Computed values

Formula	System	Functional	Remark	Transition level above valence band of Si0.25Ge0.75 (-3/-4) [eV]
V_Ge near the interface of SiO$_2$ on a strain-relaxed Si$_{0.25}$Ge$_{0.75}$(001) substrate	4.7 Å into the Si0.25Ge0.75 from interface 2, at a site bonded to 3 Ge + 1 Si	HISS	one site in one model; one charge is only metastable; includes a wider rearrangement of the stack; not converged with the cell's size; the same calculation in HSE06 missed its lab check	1.53